{"compound": "Ag4In", "space_group": "Ccce", "method": "PW91", "N(E) within ~0.2 eV of E_F [states/eV per atom]": 0.279}
{"compound": "Nb4MoN5 (niobium molybdenum nitride)", "space_group": "R-3m, No. 166", "system": "P = 20 GPa", "method": "DFT (PBEsol)", "remark": "doubtful", "N(E) within ~0.2 eV of E_F [states/eV per atom]": 0.452}
{"compound": "In2MgHfSe4 (indium magnesium hafnium selenide)", "space_group": "P-3m1, No. 164", "method": "DFT (PBE)", "N(E) within ~0.2 eV of E_F [states/eV per atom]": 0.461}
{"compound": "Li-Ga compound Li2Ga", "space_group": "Cmcm, No. 63", "system": "(010) in-plane biaxial strain of +1%", "method": "DFT (PBEsol)", "N(E) within ~0.2 eV of E_F [states/eV per atom]": 0.244, "energy difference ΔE with respect to the unstrained lattice [meV atom⁻¹]": 0.528, "mean in-plane stress (negative in compression) [GPa]": 0.582}
{"compound": "CuGa", "space_group": "P4/mmm", "method": "DFT (PBE)", "N(E) within ~0.2 eV of E_F [states/eV per atom]": 0.330}
{"compound": "HfSnS4 (hafnium tin sulfide)", "space_group": "P-4m2, No. 115", "method": "DFT (PBE)", "remark": "doubtful", "N(E) within ~0.2 eV of E_F [states/eV per atom]": 0.100}
{"compound": "TiGeSi", "space_group": "C2/c", "system": "+1.6% biaxial strain in the (001) plane, other dimensions held", "method": "WC", "N(E) within ~0.2 eV of E_F [states/eV per atom]": 0.361}
{"compound": "VSnSe3S", "system": "two-dimensional crystal, -0.8% in-plane biaxial strain", "method": "DFT (PBEsol)", "N(E) within ~0.2 eV of E_F [states/eV per atom]": 0.409, "spin polarisation in the vicinity of the Fermi level [%]": 29.33, "largest local magnetic moment (spin contribution) [μ_B]": 0.519, "energy difference ΔE with respect to the unstrained lattice [meV atom⁻¹]": 1.096, "average in-plane stress (tensile positive) [N/m]": -0.577}
{"compound": "ZrS (zirconium sulfide)", "space_group": "P4/nmm, No. 129", "system": "(001) in-plane biaxial strain of -0.75%", "method": "revPBE", "N(E) within ~0.2 eV of E_F [states/eV per atom]": 0.716, "energy difference ΔE with respect to the unstrained lattice [meV atom⁻¹]": 1.841, "mean in-plane stress (negative in compression) [GPa]": -2.105}
{"compound": "LaRu3Si2 (lanthanum ruthenium silicide)", "space_group": "P6/mmm, No. 191", "system": "P = 12 GPa", "method": "r2SCAN meta-GGA", "remark": "doubtful: it relaxed to a cell whose proportions differ from the given one's by over 8%", "N(E) within ~0.2 eV of E_F [states/eV per atom]": 0.285}
{"compound": "Ga3As2Sb", "space_group": "P3m1, No. 156", "system": "constrained to the In3As2Sb lattice", "method": "DFT (PBE)", "remark": "doubtful", "N(E) within ~0.2 eV of E_F [states/eV per atom]": 0.061}
{"compound": "NdS (neodymium sulfide)", "space_group": "Fm-3m, No. 225", "method": "DFT (PBE)", "N(E) within ~0.2 eV of E_F [states/eV per atom]": 1.837, "average v_F [10⁵ m/s]": 1.283, "spin polarisation in the vicinity of the Fermi level [%]": 84.87, "G_VRH [GPa]": 37.92, "isotropic Young's modulus in the Voigt–Reuss–Hill (VRH) scheme [GPa]": 95.88, "C11 [GPa]": 168.3}
{"compound": "Lu-Ag-Tl compound Lu2AgTl", "space_group": "Fm-3m, No. 225", "method": "DFT (PBEsol)", "N(E) within ~0.2 eV of E_F [states/eV per atom]": 0.664, "average v_F [10⁵ m/s]": 3.115}
{"compound": "Ba-Bi-Pb compound BaBi2Pb", "space_group": "P4/mmm, No. 123", "method": "WC", "N(E) within ~0.2 eV of E_F [states/eV per atom]": 0.668}
{"compound": "PdNi3SiGe3", "space_group": "Pm", "method": "DFT (PBE)", "N(E) within ~0.2 eV of E_F [states/eV per atom]": 0.333}
{"compound": "RhIrO4 (rhodium iridium oxide)", "space_group": "Cmmm, No. 65", "system": "P = 16 GPa", "method": "DFT (PBEsol)", "N(E) within ~0.2 eV of E_F [states/eV per atom]": 0.468}